DFT results

crystal & space group & functional & remark & result \\
\hline
Ba4Se3Te & Pmmm & PBEsol & - & reciprocal of the direction-averaged inverse hole effective mass 0.438 m_e; polycrystalline shear modulus in the Voigt-Reuss-Hill approximation 21.31 GPa; isotropic Young's modulus in the Voigt–Reuss–Hill (VRH) scheme 53.80 GPa; VRH Poisson's ratio 0.262; v_L (polycrystal) 3.583 km/s; transverse acoustic velocity v_T in polycrystalline form 2.034 km/s \\
BeZnSn2Sb3P & P1 & r2SCAN & - & reciprocal of the direction-averaged inverse hole effective mass 0.111 m_e \\
SrPdBi2O6 & R3 & BEEF-vdW & doubtful & reciprocal of the direction-averaged inverse hole effective mass 6.717 m_e \\
Mg2SCl2 & P-3m1 & r2SCAN+D3(BJ) & doubtful & reciprocal of the direction-averaged inverse hole effective mass 0.687 m_e \\
Cd2HgZnSe3S & Pmm2 & r2SCAN & doubtful & reciprocal of the direction-averaged inverse hole effective mass 0.217 m_e \\
GeZr2C3 & P3m1 & r2SCAN-L & - & reciprocal of the direction-averaged inverse hole effective mass 1.321 m_e \\
Li4Ag4SeS3 & Cm & r2SCAN & - & reciprocal of the direction-averaged inverse hole effective mass 0.399 m_e; maximum phonon frequency at Γ (simulation cell) 413.1 cm^-1; energy relative to the composition-weighted average of LiAgS and LiAgSe in their Pmn21 forms 1.822 meV atom⁻¹ \\
SrPdBr6 & R-3 & PBEsol & doubtful: two programs disagree under PBEsol & reciprocal of the direction-averaged inverse hole effective mass 3.360 m_e \\
Li2TlInI4 & P2/m & PBEsol & - & reciprocal of the direction-averaged inverse hole effective mass 0.432 m_e; polycrystalline shear modulus in the Voigt-Reuss-Hill approximation 8.96 GPa; isotropic Young's modulus in the Voigt–Reuss–Hill (VRH) scheme 23.34 GPa; VRH Poisson's ratio 0.302; v_L (polycrystal) 2.428 km/s \\
Mg3PBr3 & Pm-3m & SCAN+rVV10 & - & reciprocal of the direction-averaged inverse hole effective mass 0.580 m_e \\
Na3VS2Se2 & Cmm2 & r2SCAN+D3(BJ)-ATM & doubtful & reciprocal of the direction-averaged inverse hole effective mass 4.093 m_e \\
NaH2I & Pmmn & PBEsol & doubtful & reciprocal of the direction-averaged inverse hole effective mass 1.229 m_e \\
Al3GaP2AsSb & Pmm2 & HISS & doubtful & reciprocal of the direction-averaged inverse hole effective mass 0.360 m_e \\
Li5InO4 & P2/m & r2SCAN & doubtful & reciprocal of the direction-averaged inverse hole effective mass 1.825 m_e \\
Mg2SeTe & P4/mmm & r2SCAN & - & reciprocal of the direction-averaged inverse hole effective mass 0.383 m_e \\
ScZr2NbO8 & I-4 & r2SCAN & - & reciprocal of the direction-averaged inverse hole effective mass 1.865 m_e \\
KGeP & P3m1 & vdW-DF3-opt1 & - & reciprocal of the direction-averaged inverse hole effective mass 0.321 m_e \\
W2CrS4Se2 & P3m1 & LDA & - & reciprocal of the direction-averaged inverse hole effective mass 0.965 m_e \\
Sr3S2Te & P-3m1 & PBEsol & - & reciprocal of the direction-averaged inverse hole effective mass 0.485 m_e; polycrystalline shear modulus in the Voigt-Reuss-Hill approximation 29.47 GPa; isotropic Young's modulus in the Voigt–Reuss–Hill (VRH) scheme 72.92 GPa; elastic stiffness coefficient c11 82.56 GPa; elastic stiffness coefficient c12 24.16 GPa \\
CdSn2I4Br2 & C2/m & r2SCAN+rVV10 & - & reciprocal of the direction-averaged inverse hole effective mass 0.952 m_e; polycrystalline shear modulus in the Voigt-Reuss-Hill approximation 6.81 GPa; isotropic Young's modulus in the Voigt–Reuss–Hill (VRH) scheme 17.71 GPa; maximum phonon frequency at Γ (simulation cell) 147.6 cm^-1; VRH Poisson's ratio 0.301 \\
Cd2HgMgSSe3 & Pm & PBEsol & - & reciprocal of the direction-averaged inverse hole effective mass 0.193 m_e; polycrystalline shear modulus in the Voigt-Reuss-Hill approximation 14.86 GPa; isotropic Young's modulus in the Voigt–Reuss–Hill (VRH) scheme 40.69 GPa; maximum phonon frequency at Γ (simulation cell) 319.2 cm^-1; energy relative to the composition-weighted average of Cd3MgSSe3 and Hg3MgSSe3 in their Pm forms 3.033 meV atom⁻¹; VRH Poisson's ratio 0.369 \\
Ga4GeO4 & I-4 & SCAN+rVV10 & - & reciprocal of the direction-averaged inverse hole effective mass 2.180 m_e \\
SrSnS2 & R-3m & PBEsol & - & reciprocal of the direction-averaged inverse hole effective mass 0.333 m_e; polycrystalline shear modulus in the Voigt-Reuss-Hill approximation 30.92 GPa; isotropic Young's modulus in the Voigt–Reuss–Hill (VRH) scheme 78.57 GPa; elastic stiffness coefficient c11 93.73 GPa; elastic stiffness coefficient c12 30.24 GPa \\
CdZn2Se2Te & P3m1 & TASK & - & reciprocal of the direction-averaged inverse hole effective mass 0.350 m_e \\